Calculations on the band of the O-H stretch of OH bonded to Si (one mode per cell) at the reacting site before the step B-O-H* + HfCl4 → B-O-HfCl3* + HCl (earlier: BCl3 binds at O-H and loses Cl as HCl, then H2O replaces the grafted group's Cl with OH, releasing HCl (twice)) on (101)-oriented alpha-cristobalite SiO2 with 4.9 Q3 Si-OH surface sites per nm² (1.6 nm² per periodic cell) with r2SCAN+rVV10 (remark: such values missed their lab check in r2SCAN+rVV10) yield a wave number (harmonic) of 3769 cm-1, a fundamental frequency in the Morse oscillator model of 3579 cm-1 and a harmonic wavenumber after deuteration (H → D) of 2745 cm-1.